Q: What does PBEsol ΔSCF on r²SCAN+rVV10 geometries give for a C atom (bonded to 3 H and N; one of 4 alike) of intact adsorbed W(NtBu)2(NMe2)2 on bare α-Al2O3(0001) (coverage 0.73 per nm²) (remark: its lab check passed, but had no case like this)?
A: The core-level C 1s binding energy (from the vacuum level of the adsorbate-free surface, calibrated to one measured line) is 290.78 eV.

Q: What does r²SCAN ΔSCF on r²SCAN+rVV10 geometries give for a C atom (bonded to 3 H and Al; C-Al 1.97 Å) of intact adsorbed AlMe3 on amorphous InGaZnO4 with 6.9 OH per nm² (coverage 0.86 per nm²) (remark: its lab check passed, but had no case like this; one small patch, and a learned potential made the glass; the surface is metastable, as it has a lower form; at best metastable, as a reacted form is lower)?
A: The core-level C 1s binding energy (from the vacuum level of the adsorbate-free surface, calibrated to one measured line) is 287.68 eV.

Q: What does PBEsol ΔSCF on r²SCAN+rVV10 geometries give for a C atom (bonded to O and Ru; one of 3 alike) of intact adsorbed tricarbonyl(2,3-dimethylbutadiene)ruthenium on hydroxylated monoclinic HfO2(-111), with 2.3 terminal OH and 2.3 bridging OH per nm² (coverage 0.76 per nm²) (remark: its lab check passed, but had no case like this; less sure, as electrons probably drifted into a level that the hole pulls down)?
A: The core-level C 1s binding energy (from the vacuum level of the adsorbate-free surface, calibrated to one measured line) is 292.89 eV.

Q: What does r²SCAN ΔSCF on r²SCAN+rVV10 geometries give for a C atom (bonded to 2 H, C and I) of intact adsorbed EtI on Ru(0001) surface with a 1/4 ML p(2×2) oxygen adlayer in hcp hollow sites (surface coverage 0.99 nm⁻²) (remark: its lab check passed, but had no case like this)?
A: The core-level C 1s binding energy (from the Fermi level, calibrated to one measured line) is 284.49 eV.

Task: estimate the HSE06 ΔSCF on r²SCAN+rVV10 geometries result for a C atom (in C9H24HfN3; bonded to 2 H, N and C; one of 3 alike) of the adsorbed product of the step Hf(NEtMe)4 → Hf(NEtMe)3* + NEtMe* on bare (100)-oriented silicon surface with asymmetric dimers in a primitive (2×2) pattern (surface coverage 0.85 nm⁻²) (remark: its lab check passed, but had no case like this; the product may have lower forms).
Answer: core-level C 1s binding energy (from the vacuum level of the adsorbate-free surface, calibrated to one measured line) 291.01 eV

Q: What does PBEsol ΔSCF on r²SCAN+rVV10 geometries give for a C atom (in a molecule with no bond to the surface; bonded to 3 H and C; 0.5 Å below the adsorbate-free surface's top heavy atom) of intact adsorbed GaEt3 on am-SiO$_{2}$ with a surface OH concentration of 4.1 per nm² (surface coverage 0.69 nm⁻²) (remark: its lab check passed, but had no case like this; one small patch, and a learned potential made the glass; the surface is metastable, as it has a lower form)?
A: The core-level C 1s binding energy (from the vacuum level of the adsorbate-free surface, calibrated to one measured line) is 289.84 eV.

Task: estimate the PBEsol ΔSCF on r²SCAN+rVV10 geometries result for a C atom (bonded to H, 2 C and Mo, and to 2 Mo of the surface) of intact adsorbed Mo(C6H6)2 on clean Mo(110) surface (surface coverage 0.89 nm⁻²) (remark: its lab check passed, but had no case like this; partly dissociated, with a bond stretched by over 18%; at best metastable, as a reacted form is lower).
Answer: core-level C 1s binding energy (from the Fermi level, calibrated to one measured line) 285.06 eV

Q: What does r²SCAN ΔSCF on r²SCAN+rVV10 geometries give for a C atom (bonded to 3 H and C; one of 2 alike) of intact adsorbed acetone on clean Ir(111) surface (surface coverage 0.98 nm⁻²)?
A: The core-level C 1s binding energy (from the Fermi level, calibrated to one measured line) is 284.72 eV.

Task: estimate the RPBE ΔSCF on r²SCAN+rVV10 geometries result for a C atom (bonded to 3 H and I) of intact adsorbed CH3I on clean Cu(111) surface (surface coverage 1.14 nm⁻²) (remark: its lab check passed, but had no case like this).
Answer: core-level C 1s binding energy (from the Fermi level, calibrated to one measured line) 284.25 eV

Q: What does RPBE ΔSCF on r²SCAN+rVV10 geometries give for a C atom (bonded to O and Co) of intact adsorbed CoCp(CO)2 on bare CoSi2(111), ending in a Si-Co-Si trilayer (coverage 0.91 per nm²) (remark: its lab check passed, but had no case like this; partly dissociated, with a bond stretched by over 18%)?
A: The core-level C 1s binding energy (from the Fermi level, calibrated to one measured line) is 286.36 eV.

Task: estimate the RPBE ΔSCF on r²SCAN+rVV10 geometries result for a C atom (in C6H15NSi; bonded to H, N and 2 C; one of 2 alike) of reacted SiH3(NiPr2) (split into C6H15NSi (on Al and Ru) and 2 × H (on Ru)) on bare, unpassivated (110) RuAl (surface coverage 1.00 nm⁻²) (remark: its lab check passed, but had no case like this; other products may be lower).
Answer: core-level C 1s binding energy (from the Fermi level, calibrated to one measured line) 285.58 eV

Task: estimate the r²SCAN ΔSCF on r²SCAN+rVV10 geometries result for a C atom (in C10H10Co2O4; bonded to O and Co, and to Rh of the surface) of reacted dicobalt hexacarbonyl tert-butylacetylene (split into C10H10Co2O4 (on Rh) and 2 × CO (on Rh)) on clean Rh(111) surface (surface coverage 1.01 nm⁻²) (remark: its lab check passed, but had no case like this; other products may be lower).
Answer: core-level C 1s binding energy (from the Fermi level, calibrated to one measured line) 285.42 eV

Q: What does RPBE ΔSCF on r²SCAN+rVV10 geometries give for a C atom (bonded to 3 H and C; one of 2 alike) of intact adsorbed 3-hexyne on bare, unpassivated (100) TiN (surface coverage 0.86 nm⁻²) (remark: its lab check passed, but had no case like this; a bond of the surface opens; the hole is probably overscreened in this small cell)?
A: The core-level C 1s binding energy (from the Fermi level, calibrated to one measured line) is 285.67 eV.

Q: What does PBEsol ΔSCF on r²SCAN+rVV10 geometries give for a C atom (bonded to 2 H, C and S) of intact adsorbed EtSH on hydroxylated monoclinic ZrO$_{2}$ ($\bar{1}$11) facet with 4.5 μ-OH groups per nm² (surface coverage 0.75 nm⁻²) (remark: its lab check passed, but had no case like this; at best metastable, as a reacted form is lower)?
A: The core-level C 1s binding energy (from the vacuum level of the adsorbate-free surface, calibrated to one measured line) is 290.38 eV.

Task: estimate the RPBE ΔSCF on r²SCAN+rVV10 geometries result for a C atom (bonded to O and W; C-O 1.14 Å, C-W 2.08 Å) of intact adsorbed W(CO)6 on bare C54-phase TiSi$_{2}$(001) (surface coverage 0.64 nm⁻²) (remark: its lab check passed, but had no case like this; the thin slab distorts; the surface is metastable, as it has a lower form; at best metastable, as a reacted form is lower).
Answer: core-level C 1s binding energy (from the Fermi level, calibrated to one measured line) 286.10 eV

Task: estimate the r²SCAN ΔSCF on r²SCAN+rVV10 geometries result for a C atom (in CH3; bonded to 3 H, and to Si of the surface; one of 3 alike) of reacted GaMe3 (split into Ga (on N) and 3 × CH3 (on Si)) on bare β-Si3N4(0001) (coverage 0.67 per nm²) (remark: its lab check passed, but had no case like this; the surface is metastable, as it has a lower form; other products may be lower).
Answer: core-level C 1s binding energy (from the vacuum level of the adsorbate-free surface, calibrated to one measured line) 289.42 eV